* CuScSe2 in #156: r²SCAN electronic dielectric permittivity εel (r2SCAN meta-GGA) 10.57